DFT results

clean W(110) surface, C atom (bonded to 3 H and C, and to W of the surface; one of 2 alike) of intact adsorbed acetylacetone (enol), 0.88 nm⁻² coverage by RPBE ΔSCF on r2SCAN+rVV10 geometries (remark: its lab check passed, but had no case like this) -> EB(C 1s) (EF = 0, calibrated to one experimental line) 284.97 eV
fluorine transfer from adsorbed Al(N(CH3)2)F to the Al/Ir-terminated IrAl(110) surface leaving adsorbed Al(N(CH3)2) by harmonic transition-state theory on optB88-vdW//rev-vdW-DF2 (remark: the same calculation in rev-vdW-DF2 missed its lab check on barriers) -> log10 of the forward rate constant in s⁻¹ at 200 °C 0.6, log10 of the forward rate constant in s⁻¹ at 300 °C 2.9, log10 of the forward rate constant in s⁻¹ at 400 °C 4.6, log10 of the reverse rate constant in s⁻¹ at 300 °C, per site at unit coverages 11.9